With r2SCAN, we obtain for ZrCuAl in Imma an electronic density of states near the Fermi level (within about 0.4 eV) of 0.913 states/eV per atom. With r2SCAN+SOC, we obtain for a (110) slab of tetragonal lanthanum gold germanide (La2AuGe) in P4/mmm (t_film = 5.1 Å) an electronic density of states near the Fermi level (within about 0.2 eV) of 0.903 states/eV per atom. Calculations on tetragonal calcium copper aluminum germanide (Ca2Cu4AlGe3) in P-4m2 with PBEsol yield an electronic density of states near the Fermi level (within about 0.4 eV) of 0.385 states/eV per atom. Calculations on Sn substituting for Ga in GaBSb2 in R3m (14.3% Sn) with LDA yield an electronic density of states near the Fermi level (within about 0.4 eV) of 0.219 states/eV per atom. Calculations on a (10-10) film of hafnium aluminum boride (Hf2AlB6) (thickness ≈ 9 Å, indexed as {11-20} in the underlying hexagonal cell) with PBEsol yield an E_vac − E_F of 4.34 eV. Calculations on the (11-20) trigonal Mg2Ti4CN surface in P-3m1 (t_film = 6.1 Å) with PBEsol yield a surface energy σ of 2.12 J m⁻². Calculations on orthorhombic LaAsTe in Pnma with WC (remark: doubtful: it includes the strain energy of another functional's geometry) yield an E_form of -1.33 eV atom⁻¹. Calculations on monoclinic Pt2GeSi2 in P2_1/m with PBEsol yield a computed energy band gap of 0.00 eV. With HSE06, we obtain for tetragonal ordered GaP0.125As0.875 in I-42m a computed widest DOS gap near the Fermi level E_F of 1.452 eV and a computed energy separation between the highest filled and lowest empty states of 1.452 eV. With LDA, we obtain for monoclinic ordered Cd0.75Zn0.25S0.75Te0.25 in Cm a computed widest DOS gap near the Fermi level E_F of 0.209 eV and a computed energy separation between the highest filled and lowest empty states of 0.209 eV. With WC, we obtain for the (100) tetragonal LaRh2Si2N surface in I4/mmm (t_film = 4.0 Å) (remark: doubtful: it includes the strain energy of another functional's geometry) a surface energy σ of 1.84 J m⁻². Calculations on La substituting for Mo in WC-type MoN in P-6m2 (12.5% La) with PBEsol yield an electronic density of states near the Fermi level (within about 0.4 eV) of 0.469 states/eV per atom.